With GAM, we obtain for Ba₂TlO₃Br (P4/nmm) a hole mass (harmonic mean over directions) of 0.855 m_e.
With r2SCAN+D3(BJ), we obtain for Ba₃GeS₅ (P-43m) (remark: doubtful: it includes the strain energy of another functional's geometry) an energy of formation of -1.86 eV/atom.
Calculations on c-zirconium(IV) nitride (-2% biaxial strain parallel to (001)) with DFT (r2SCAN) yield an energy relative to the unstrained cell of 12.73 meV/atom and a mean in-plane stress, positive in tension of -9.726 GPa.
With WC, we obtain for SrSnSSe (Pmm2) a volume of 27.3 Å³/atom.
With r2SCANh, we obtain for SrMgIn₂ (Fm-3m) a volume of 27.5 Å³/atom.
With PET-OMat-S (machine-learned potential), we obtain for Sr₄N₂HI (R-3m) a lowest optical phonon at the zone centre (negative if imaginary) of 43.50 cm⁻¹.
Calculations on MnFe₂ (Cmcm) (-1.2% biaxial strain parallel to (100)) with DFT (r2SCAN) yield a lowest optical phonon at the zone centre (negative if imaginary) of 171.4 cm⁻¹.
Calculations on WRu₂Ni (I4/mmm) with DFT (LDA) (remark: doubtful: it includes the strain energy of another functional's geometry) yield an energy of formation of 0.03 eV/atom.
With hybrid DFT (HSE06), we obtain for Co₂FePb (Fm-3m) (remark: without LO-TO splitting) a top optical phonon of 189 cm-1.
With vdW-DF3-opt1, we obtain for Sn4SiGe5 (Imm2) a density of states within about 0.2 eV of the Fermi level of 0.092 states/eV per atom.
With PET-OMAD-S (machine-learned potential), we obtain for SrYAgSe₃ (Cmcm) a volume of 24.6 Å³/atom.
Calculations on LuScIn2N4 (R-3m) with DFT-PBEsol yield a lowest optical phonon at the zone centre (negative if imaginary) of 74.23 cm⁻¹, a mean electronic relative permittivity of 9.065, a mean lattice thermal conductivity at 300 K of 8.371 W/(m K), a lattice thermal conductivity across the c axis at 300 K of 9.560 W/(m K), a lattice thermal conductivity along the c axis at 300 K of 5.994 W/(m K) and a mean lattice thermal conductivity at 300 K with a single isotope of each element of 8.380 W/(m K).